According to GGA-PBEsol, trigonal AuYO2 (P3m1) has a density of states within about 0.2 eV of the Fermi level of 0.263 states/eV per atom and a mean Fermi velocity of 3.973 10⁵ m/s.

According to GGA-PBE, Na4Zn2CS2 (P4/mmm) has a density of 2.905 g/cm³, a mean distance to the nearest neighbour of 2.560 Å, a lattice constant a of 4.482 Å, a lattice constant c of 8.503 Å and a mean distance from the Zn site to its 2 nearest neighbours of 2.241 Å.

At the HSE level, tetragonal PbTiO3 (P4mm) shows a theoretical smallest direct gap of 3.450 eV.

According to GGA-PBE, Ba2LaNbO6 (C2/m) (+2% biaxial strain in the (100) plane) has a lattice constant a of 10.62 Å, a lattice constant b of 6.260 Å, a lattice constant c of 6.329 Å, a density of 5.896 g/cm³, a mean distance to the nearest neighbour of 2.210 Å and a shortest distance from Ba to its first shell of neighbours of 2.767 Å.

According to LDA, Ti3InN4 (Pm-3m) has a formation energy of -1.35 eV per atom.

According to LDA, tetragonal Pb5SSeTe3 (I4mm) (uniaxial strain ∥ [001]: -1.6%) has a volume of 29.3 Å³ per atom.

According to HSE06@PBE, rhombohedral Ag2HfWS6 (R3) has a theoretical smallest direct gap of 1.265 eV.

According to GGA-PBE, rhombohedral MnNi2TiO6 (R3) (remark: doubtful: it includes the strain energy of another functional's geometry) has a formation energy of -1.68 eV per atom.

According to PBE+D3, monoclinic BeHg2Zn (P21) (-1.5% uniaxial deformation along [001], cell otherwise fixed) has a density of states within about 0.2 eV of the Fermi level of 0.276 states/eV per atom.

At the PBE+D3(BJ) level, trigonal Ga4TeSeS2 (P3m1) (-3.6% biaxial (0001) strain at constant perpendicular cell length) shows a lowest optical phonon at the zone centre (negative if imaginary) of 26.28 cm⁻¹.

At the GGA-PBEsol level, tetragonal La2TiNiO6 (P4/mmm) shows a volume of 11.5 Å³ per atom.

Experimentally, MnS (α, Fm-3m) at ambient pressure has an ordered moment of 5 μB (for Mn, 4.2 K). At the GGA-PBEsol level, hexagonal MnS (P63/mmc) (pressure: 15 GPa) shows a density of states within about 0.2 eV of the Fermi level of 0.445 states/eV per atom, a mean Fermi velocity of 2.717 10⁵ m/s and a largest spin moment on one atom of 2.256 μB.

According to r²SCAN, monoclinic Ag3FeP2O8 (C2/m) has a net magnetic moment of 0.00 μB per atom.

At the HSEsol level, rhombohedral Bi2AlFeO6 (R3) (uniaxial strain ∥ [0001]: +3%) (remark: not the ground state) shows a theoretical band gap of 3.21 eV.

At the PET-OMat-S (machine-learned potential) level, rhombohedral ordered NiGe0.25Si0.75 (R3) shows a volume of 11.9 Å³ per atom.

According to WC, monoclinic TiHfSe2Te2 (Pm) (remark: doubtful) has a density of states within about 0.2 eV of the Fermi level of 0.319 states/eV per atom.